DFT results

Within DFT (r2SCAN), Ba₂NiAs₂ [#139] is found to have an atomic volume of 34.2 Å^3/atom.